First-principles data

* MgZn7Se8 (F-43m), interstitial Cu, an ordered alloy: r²SCAN copper Bader net charge at a total defect charge of +1 0.41 e
* monoclinic HfO2, copper on the hafnium site: r²SCAN (remark: this charge state isn't settled) copper Bader net charge at a total defect charge of +3 1.33 e